## rhombohedral K2Pb(SeO4)2 (R-3m)
r2SCAN shifted to the HSE06 gap+SOC results
refractive index at 589 nm (across c): 1.83
refractive index at 589 nm (along c): 1.84